DFT results

Ge4SiC in I-4m2, neutral Si interstitial, 30-atom cell, from the pure elements | DFT (PBEsol) | energy of formation -0.34 eV
Tl2HgSiTe4 in I-42m, No. 121, neutral silicon monovacancy (V_Si), 32-atom cell, from the pure elements | DFT-LDA (remark: doubtful: it includes the strain energy of another functional's geometry) | energy of formation 1.80 eV
SnSi4Ge5 in Imm2, No. 44, neutral tin-on-germanium antisite (Sn_Ge) (site 5 of 5), 30-atom cell, from the pure elements | DFT (PBEsol) | energy of formation 0.26 eV
TaNbW6 in P4/mmm, No. 123, neutral tungsten monovacancy (V_W) (site 1 of 3), 32-atom cell, from the pure elements | OFR2 (remark: doubtful: it includes the strain energy of another functional's geometry) | energy of formation 5.44 eV
Hf4Bi2AsP in P-3m1, neutral Hf interstitial, 32-atom cell, from the pure elements | r2SCAN meta-GGA | energy of formation 4.11 eV
PbTi2SnO6 in Amm2, No. 38, neutral tin interstitial (Sn_i), 30-atom cell, from the pure elements | HSE06 hybrid DFT (remark: doubtful: it includes the strain energy of another functional's geometry) | energy of formation 6.41 eV
ZrPd6Bi in P4/mmm, No. 123, neutral bismuth-on-zirconium antisite (Bi_Zr), 32-atom cell, from the pure elements | PET-MAD-S 1.6 (machine-learned potential) | energy of formation 2.56 eV
CoTeI, neutral tellurium-on-iodine antisite (Te_I) in a sheet, 36-atom cell, from the pure elements | HSE06 hybrid DFT (remark: doubtful: it includes the strain energy of another functional's geometry) | energy of formation 0.00 eV
Sc5Al3N8 in P4mm, No. 99, neutral aluminum monovacancy (V_Al) (site 2 of 2), 32-atom cell, from the pure elements | DFT-LDA (remark: doubtful: it includes the strain energy of another functional's geometry) | energy of formation 7.73 eV
BeCdZn2S4 in Cm, No. 8, neutral sulfur monovacancy (V_S) (site 5 of 8), 32-atom cell, from the pure elements | HSE06 hybrid DFT (remark: doubtful: it includes the strain energy of another functional's geometry) | energy of formation 2.70 eV
Y6RhIn2 in P-62m, No. 189, neutral indium interstitial (In_i), 27-atom cell, from the pure elements | r2SCAN+SOC (remark: doubtful: it includes the strain energy of another functional's geometry) | energy of formation -0.03 eV
Cs5HF4 in I4/m, No. 87, neutral hydrogen interstitial (H_i), 30-atom cell, from the pure elements | r2SCAN meta-GGA | energy of formation 1.36 eV